DFT results

r2SCANh gives Ni$_4$TiGeO$_8$ in F-43m a net magnetization of 0.0 Bohr magnetons per atom.

DFT (r2SCAN) gives Te4O9 in R-3 a net magnetization of 0.0 Bohr magnetons per atom.